Nb₂WC₃ [P6̄2m, #189], (202̄1) surface plane by DFT (r2SCAN) → surface energy 2.68 J/m²
Ti₃SiO [Cmcm, #63], (130) surface plane by DFT (r2SCAN) → work function 3.89 eV
Al₂Si₂O₇ [C2/c, #15] by hybrid DFT (HSE06) → net magnetic moment 0.00 μB per atom
BaPd₄AlSi₂ [P4/mmm, #123] by DFT (r2SCAN) → net magnetic moment 0.00 μB per atom
VFeRuAl [P4/nmm] by hybrid DFT (HSE06) → theoretical band gap 0.00 eV
Ta₄ReC₄ [I4/m, #87] by DFT (r2SCAN) → formation energy -0.54 eV per atom
Hf₃CN₂ [Immm, #71] by DFT (r2SCAN) → shear modulus 191 GPa, Young's modulus 463 GPa
Be2GeSiAs4 [I-4] by HSE06 with spin-orbit coupling → excess of the least direct gap over the band gap by HSE06 with spin-orbit coupling 0.45 eV, narrowing of HSE06's band gap by spin-orbit coupling 0.11 eV
Hf2OsSi2 [P4/mbm], (221) surface by DFT (r2SCAN) → surface energy 2.29 J/m²
Ag15BiAl16Se24S8 [P1] by r²SCANh → formation energy -0.80 eV per atom
TlBO₂ [R3̄c, #167] by DFT (r2SCAN) → shear modulus 8 GPa, Young's modulus 23 GPa
Sc₆InHf₂As₃S₉ [P3̄m1, #164] by DFT (r2SCAN) → formation energy -1.75 eV per atom
CsNb₂AsSe₂ [P6̄m2, #187] by r²SCAN+rVV10 → formation energy -1.00 eV per atom
LiHoSn₂Te₄ [Cmmm, #65] by DFT (r2SCAN) → bulk modulus 39 GPa
Ti₃Au₂C₂ [R3̄m, #166] by DFT (r2SCAN) → shear modulus 64 GPa, Young's modulus 171 GPa
Cu₃Ga₃Si₅P₈S₄ [C2, #5] by hybrid DFT (HSE06) → theoretical band gap 2.03 eV
Ni₃Pd₄ [C2/m, #12] by DFT (r2SCAN) → volume 13.3 Å³ per atom
Ge₂NF [I4̄2d, #122] by DFT (r2SCAN) → formation energy -0.16 eV per atom
Hf₅NbC₆ [C2/m, #12], (131) surface plane by DFT (r2SCAN) → work function 3.76 eV
Sr₅Ti₄O₁₁(O₂)₂ [C2/m, #12] by r²SCAN+U → net magnetic moment 0.00 μB per atom
La4O5Se [P-3m1] by hybrid DFT (HSE06) → theoretical band gap 3.48 eV
PaAl₃ [Pm3̄m, #221] by DFT (r2SCAN) → volume 19.7 Å³ per atom
TlTm₃V₄O₁₆ [P4̄m2, #115] by the study of doping limits (r²SCAN, against HSE06's band edges) → p-type doping limit above the valence-band top 0.95 eV, n-type doping limit below the conduction-band bottom 0.41 eV
Ba5Ru2O9I2 [R-3m] by r²SCAN+rVV10 → formation energy -2.30 eV per atom